First-principles data

r²SCAN gives GePt4Y(001) surface (Pmma, #51) (13.7 Å film) a theoretical VBM–CBM gap of 0.00 eV.
optPBE-vdW predicts that ScZn2(10-10) surface (P63/mmc, #194) (4.5 Å film) has a theoretical VBM–CBM gap of 0.00 eV.
HSE06+D3(BJ) gives a sheet of Hf3Te2 (I4/mmm) (3 layers) a theoretical VBM–CBM gap of 0.00 eV.
DFT-LDA predicts that AgF4Sc(010) surface (P21/c, #14) (10.3 Å film) has a theoretical VBM–CBM gap of 2.33 eV.
HSEsol predicts that In3Al3S2Te4 (Cm) has a theoretical VBM–CBM gap of 1.93 eV.
GGA-PBEsol predicts that the (101) surface of W2Co (I4/mcm) (5.5 Å film) has a theoretical VBM–CBM gap of 0.00 eV.
HSE12 predicts that EuFSbZn(101) surface (P4/nmm, #129) (7.7 Å film) has a theoretical VBM–CBM gap of 1.37 eV.
HSE gives Ga2N4ScY (Pmm2, #25) a theoretical VBM–CBM gap of 2.47 eV.
HSE predicts that a thin film exposing the (110) face of NbO4Ti (about 7 Å thick ({100} on the underlying tetragonal axes)) has a theoretical VBM–CBM gap of 0.00 eV.
HISS gives Al7Zn2(10-10) surface (P-31m, #162) (8.5 Å film) a theoretical VBM–CBM gap of 0.00 eV.
DFT-LDA gives BrTeY (Pmmn, #59) a theoretical VBM–CBM gap of 1.22 eV.
r²SCAN+rVV10 predicts that AgIn4Zr5(101) surface (P4/mmm, #123) (9.2 Å film) has a theoretical VBM–CBM gap of 0.00 eV.
HSE gives the (10-10) surface of CaCuIn (P-62m) (19.1 Å film) a theoretical VBM–CBM gap of 0.00 eV.
HSE gives the (110) surface of HfMnIr2 (Fm-3m) (4.4 Å film) a theoretical VBM–CBM gap of 0.00 eV.
HSE06+D3 gives an isolated sheet of AlLiP2S6 (C2/c, #15) (2 layers) a theoretical VBM–CBM gap of 3.86 eV.
DFT-LDA gives an isolated sheet of boron monoselenide (P-3m1, #164) (2 layers) a theoretical VBM–CBM gap of 2.26 eV.
rVV10 gives Pt3TaTeSe7 (Pm) a theoretical VBM–CBM gap of 0.00 eV.
r²SCAN predicts that PtSrZn(100) surface (P4/nmm, #129) (10.8 Å film) has a theoretical VBM–CBM gap of 0.00 eV.
r²SCAN+rVV10 predicts that ordered Ta0.5Nb0.5S2 (Pm, #6) has a theoretical VBM–CBM gap of 0.00 eV.
HSE gives GaNi2Ti(110) surface (P4/mmm, #123) (6.4 Å film) a theoretical VBM–CBM gap of 0.00 eV.
HSE predicts that Sc3Hf4Zr4 (Immm) has a theoretical VBM–CBM gap of 0.00 eV.
N12 gives Cd2OSe(110) surface (Cmc21, #36) (10.8 Å film) (remark: doubtful: the cells may differ in a second way, such as a distortion that only some of them made, so their differences needn't come from the stated change) a theoretical VBM–CBM gap of 0.77 eV.
HSE gives stannite silver zinc tin sulfide a theoretical VBM–CBM gap of 1.44 eV.
HSEsol predicts that a thin film exposing the (001) face of Cu3Ni (about 13 Å thick ({10-10} on the underlying hexagonal axes)) has a theoretical VBM–CBM gap of 0.00 eV.
HSE predicts that AgCuGa2Se4 (I-4, #82) has a theoretical VBM–CBM gap of 1.32 eV.
sX-LDA predicts that O3RhSm (Pnma, #62) has a theoretical VBM–CBM gap of 2.63 eV.
HSE predicts that ordered GaP0.75Sb0.25 (Cm, #8) has a theoretical VBM–CBM gap of 1.03 eV.
HSE gives Cd3PbSe4 (Cm, #8) a theoretical VBM–CBM gap of 1.55 eV.
HSE gives IrMgZn (I4mm, #107) a theoretical VBM–CBM gap of 0.00 eV.
r²SCAN gives MnZn5Zr6 (Immm, #71) a theoretical VBM–CBM gap of 0.00 eV.
GW (G₀W₀@r²SCAN) predicts that ordered AlGaSe2Te0.5S0.5 (P1, #1) has a theoretical VBM–CBM gap of 3.32 eV.
HSE predicts that Ir2Ni(001) surface (Pnma, #62) (11.8 Å film) has a theoretical VBM–CBM gap of 0.00 eV.